DFT results

rocksalt HfC in Fm-3m, +0.5% uniaxial strain along [110] by revTPSS -> volume 12.4 Å³/atom
Ca5S4Se in C2/m by DFT-HSE06 -> formation energy -2.30 eV/atom
V2Pt3Zn in P4/mmm by DFT-PBEsol (remark: without LO-TO splitting) -> highest zone-center phonon 308 cm-1
ilmenite-type MgGeO3, +1.5% biaxial strain in the (10-10) plane by DFT-r2SCAN -> energy relative to the unstrained cell 4.775 meV/atom, mean in-plane stress, positive in tension 5.147 GPa
Mg4ZnSe5 in I-4m2 by WC -> elastic constant C33 66.97 GPa, elastic constant C44 23.33 GPa, Poisson's ratio (Hill average) 0.356, longitudinal speed of sound in a polycrystal 4.584 km/s, transverse speed of sound in a polycrystal 2.169 km/s, elastic Debye temperature 246.1 K
Mg5S3Se2 in Cm, +2.4% biaxial strain in the (001) plane, other dimensions held by DFT (LDA) -> calculated band gap 2.59 eV
BeZnSeTe in R3m, +4.5% uniaxial strain along [1-100] by DFT-PBEsol (remark: doubtful) -> mean electronic relative permittivity 7.618, long-wavelength refractive index (mean over directions) 2.760
monoclinic SrC2 by DFT-HSE06 -> calculated band gap 3.49 eV
AgAuCl4 in C2/c, +1% biaxial strain in the (001) plane by rVV10 (remark: without LO-TO splitting) -> highest zone-center phonon 320 cm-1
Mg5Zn2O7 in I4/mmm, at 10 GPa by rigid-ion Morse (force field) -> volume 8.9 Å³/atom
GeSn2C3 in P3m1 by DFT-HSE06 -> calculated band gap 2.07 eV
NaLiRaSnSe4 in I-4 by DFT-PBEsol -> mean electronic relative permittivity 5.861, long-wavelength refractive index (mean over directions) 2.421, birefringence (extraordinary less ordinary index) -0.017